wurtzite CdTe (space group P6_3mc, no. 186), Mn_Cd center, 1-in-18 replacement / N12 (remark: doubtful: it includes the strain energy of another functional's geometry) / substitution energy: 1.2 eV
ScZrRuAg (space group P4mm, no. 99), Sc_Zr^{0} center, 32-atom host supercell / r²SCAN / mean outward relaxation of the nearest neighbours around the defect: -0.009 Å / largest displacement of a host atom: 0.044 Å
Y5P4S (space group I4/m, no. 87), (110) surface, film 12.5 angstroms in thickness / TASK / work function: 2.7 eV
beta-SeO2 (space group Pmc21) / r2SCAN+rVV10 / lattice parameter a: 5.081 Å / unit cell dimension b: 4.487 Å / c: 7.328 Å